Computed values

[r2SCAN+rVV10] Ge3O4 [Pbam], (010) surface, 12.5 Å film: CBM depth below vacuum = 4.0 eV
[PBEsol] UB2O6, neutral O vacancy (next to 1 U) in a sheet, 27-atom cell (remark: doubtful): CBM depth below vacuum = 5.3 eV
[r2SCAN+D4] Rb₂KOCl(100) surface [Cmcm], 8.2-Å-thick slab: CBM depth below vacuum = 1.0 eV
[HSE06] Cs₂VF₄(100) surface [I4/mmm], 8.5-Å-thick slab (remark: not the ground state): CBM depth below vacuum = 0.7 eV
[r2SCAN] RbLaS₂(11-20) surface [R-3m], 6.4-Å-thick slab: CBM depth below vacuum = 1.9 eV
[r2SCAN+rVV10] NaAlP₂Se₆ [C2], atomically thin sheet, 2 layers thick: CBM depth below vacuum = 3.9 eV
[PBEsol] WMoAl₂N₄(11-20) surface [P3m1], 4.5-Å-thick slab: CBM depth below vacuum = 3.6 eV
[PBEsol] CsPbTlCl6 [P312], (11-20) surface, 7.2 Å film: CBM depth below vacuum = 4.6 eV
[HSE06] K3LaF6 [C2/m], (010) surface, 13.3 Å film: CBM depth below vacuum = 1.5 eV
[HSE06] monoclinic Cu₂SiS₃(010) surface [Cc], 5.5-Å-thick slab: CBM depth below vacuum = 5.5 eV
[TASK] UO2F2 [R-3m], sheet, 4 layers: CBM depth below vacuum = 6.3 eV
[r2SCAN+rVV10] ordered In₀.₄Ga₀.₆Sb(100) surface [I-4m2], 8.9-Å-thick slab: CBM depth below vacuum = 4.0 eV
[HISS] ZrSSe [P2/m], atomically thin sheet, 2 layers thick: CBM depth below vacuum = 5.2 eV
[WC] Cu₂HgSiS₃Se(010) surface [Cm], 15.5-Å-thick slab: CBM depth below vacuum = 4.8 eV
[PBEsol] ullmannite-type IrSbS(001) surface, 9.0-Å-thick slab: CBM depth below vacuum = 4.7 eV
[r2SCAN+D3(BJ)-ATM] SnGeSSe3 [P21/m], sheet, 1 layer: CBM depth below vacuum = 5.6 eV
[PBEsol] Fr2ScInCl6 [Fm-3m], (110) surface, 7.7 Å film: CBM depth below vacuum = 2.8 eV
[LDA] Ca₂AuN(110) surface [Cmcm], 10.3-Å-thick slab: CBM depth below vacuum = 2.8 eV
[HSE06] RbAmO₂F₂(11-20) surface [R-3m], 4.2-Å-thick slab: CBM depth below vacuum = 2.5 eV
[rev-vdW-DF2] BeCd₂SeTe₂(100) surface [I-4m2], 6.4-Å-thick slab: CBM depth below vacuum = 4.0 eV
[HSE12s] RhTeBr [P2₁/m], atomically thin sheet, 2 layers thick: CBM depth below vacuum = 5.3 eV
[PBEsol] ordered Mg₀.₈Zn₀.₂Se(11-20) surface [R3m], 8.3-Å-thick slab: CBM depth below vacuum = 3.6 eV
[PBEsol] MgVI₄, point defect v_I⁰ (next to 2 Mg and 1 V) in a sheet, 36 atoms per supercell: CBM depth below vacuum = 3.4 eV
[HSE06] Cd₃HgSeTe₃(010) surface [Cm], 9.1-Å-thick slab: CBM depth below vacuum = 3.9 eV